Simulation summary

crystal	space group	case	theory	remark	result
Cd2Zr3O8	C2/m	-	DFT-PBEsol	-	mean atomic volume 14.0 Å3/atom
Zr2GaN	R-3m	-	DFT (LDA)	-	Debye temperature derived from elastic moduli 459.5 K
Sr2AuAs	R3m	-	MACE-MPA-0 (machine-learned potential)	without LO-TO splitting	maximum zone-center phonon frequency (no LO-TO splitting) 146 1/cm
SrIrGe3	I4mm	-	DFT (LDA)	-	formation energy per atom -0.60 eV/atom
IrPd	P-6m2	-	SCAN+rVV10	-	average DOS within approximately ±0.2 eV of the Fermi level 1.532 states/eV per atom; average band velocity magnitude at EF 3.218 10⁵ m/s
Pd4Ni	I4/mmm	-	DFT-PBEsol	-	lattice parameter along the a axis 2.717 Å; unit-cell parameter c 18.70 Å; ρ_calc 11.66 g cm⁻³; average nearest-neighbor distance 2.625 Å; shortest Ni–neighbor distance in the first coordination shell 2.564 Å; longest Ni–neighbour distance in the first coordination sphere 2.717 Å
Ca2SiGe3O10	P-1	-	r2SCAN+rVV10	-	me* 0.37 m_e
La7Al	Fm-3m	at the lattice parameters of La7In	DFT-PBEsol	-	average DOS within approximately ±0.2 eV of the Fermi level 1.267 states/eV per atom
Na2MnO2	P-3m1	-	PBEsol+SOC	-	theoretical band gap 0.00 eV
Mg4ZnS3Se2	Cm	-	hybrid DFT (HSE06)	-	theoretical band gap 3.60 eV
HfZr3CN3	Pm-3m	-	DFT (LDA)	-	mean atomic volume 11.6 Å3/atom
Sr2RuZnO6	I4/m	-	DFT-PBEsol	-	average DOS within approximately ±0.2 eV of the Fermi level 0.431 states/eV per atom; spin polarization near EF 93.04 %; stiffness matrix element C11 224.5 GPa; stiffness matrix element C12 86.77 GPa; stiffness matrix element C13 122.4 GPa; stiffness matrix element C33 217.8 GPa
Th3Se3H3IBr2	Cm	-	rVV10	without LO-TO splitting	maximum zone-center phonon frequency (no LO-TO splitting) 1080 1/cm
Mg2HgZn5Se8	P3m1	-	DFT (r2SCAN)	-	formation energy per atom -0.91 eV/atom
Zr2CN	Pmma	-	rev-vdW-DF2	-	average DOS within approximately ±0.2 eV of the Fermi level 0.394 states/eV per atom
HgSnZn2Te4	C2/m	-	DFT (r2SCAN)	-	average DOS within approximately ±0.2 eV of the Fermi level 0.200 states/eV per atom
strontium hexafluorotitanate (SrTiF6)	R-3m	-	SevenNet-0 (machine-learned potential)	-	minimum optical phonon frequency ω_min at the Γ point (imaginary modes negative) 25.26 1/cm
Ga3Al2N4P	R3m	biaxially strained by -0.5% in the (10-10) plane	r2SCAN+D3(BJ)	-	mean atomic volume 12.3 Å3/atom
Y2Au2Te	P-6m2	-	MACE-MPA-0 (machine-learned potential)	-	stiffness matrix element C44 16.37 GPa; isotropic Poisson ratio (VRH) 0.369; polycrystalline P-wave velocity 3.333 km s⁻¹; transverse elastic wave velocity in the polycrystal 1.516 km s⁻¹; Debye temperature derived from elastic moduli 169.6 K
In2AlGa3N6	P1	-	DFT (r2SCAN)	doubtful: two programs disagree under PBEsol	formation energy per atom -0.59 eV/atom
PtNi5	P-6m2	+1.5% (0001) biaxial strain, out-of-plane dimension fixed	MS-B86bl	doubtful: the cell isn't fully relaxed	theoretical band gap 0.00 eV
Sc2AlN3	C2/m	-	DFT (r2SCAN)	-	me* 0.34 m_e
TiTaIn2	P4/mmm	-	BLYP	doubtful	average band velocity magnitude at EF 3.678 10⁵ m/s
WPtAu	P4/nmm	-	DFT (r2SCAN)	-	minimum optical phonon frequency ω_min at the Γ point (imaginary modes negative) 33.44 1/cm